{"formula": "ZrNiSi", "sg": "I4/mmm, tetragonal", "xc": "MACE-MPA-0 (machine-learned potential)", "remark": "without LO-TO splitting", "highest zone-center phonon [cm⁻¹]": 315}
{"formula": "Ca2CN2BrI", "sg": "Cm, monoclinic", "xc": "DFT (r2SCAN)", "density [g/cm³]": 3.250, "mean distance to the nearest neighbour [Å]": 2.100, "lattice constant a [Å]": 9.219, "lattice constant b [Å]": 4.072, "β of the conventional cell [°]": 96.13, "mean distance from the Ca site to its 3 nearest neighbours [Å]": 2.458}
{"formula": "As4Se3", "sg": "R-3m", "case": "at 3 GPa", "xc": "r²SCAN+D3(BJ)", "volume [Å³ per atom]": 21.2}
{"formula": "AgBiF4", "sg": "I4_1/amd, tetragonal", "xc": "vdW-DF", "lowest optical phonon at the zone centre (negative if imaginary) [cm⁻¹]": 50.35}